Computed values

At the DFT-HSE06 level, RbYIn2Cl6 in R3 shows a theoretical lowest direct bandgap of 4.773 eV and a hole effective mass m_h* harmonically averaged over directions of 2.285 m_0.